First-principles data

Q: What does PBEsol give for SnAu2Ba(11-20) surface (R-3m, #166) (11.9 Å slab)?
A: The surface energy σ is 0.65 J m-2.

Task: estimate the r2SCAN result for Mg2Ca6O(111) surface (Fm-3m, #225) (17.5 Å slab).
Answer: surface energy σ 0.66 J m-2

Q: What does r2SCAN give for the (100) surface of Ba2AgSbO6 (I4/m) (5.6 Å film)?
A: The surface energy σ is 0.98 J m-2.

Q: What does PET-OMat-S (machine-learned potential) give for PbMg2S3(11-20) surface (P-3m1, #164) (7.6 Å slab)?
A: The surface energy σ is 0.46 J m-2.